Computed values

Crystal; Case; Theory; Remark; Core-level Pd 3d binding-energy shift (relative to Pd on Zr's site at charge -2) [eV]
m-zirconia; point defect Pd_Zr, charge 0, atom: Pd with 6 O at 1.96 to 2.15 Å, part of the defect; HSE06 ΔSCF on r²SCAN geometries; such values missed their lab check, which had only other elements; 3.40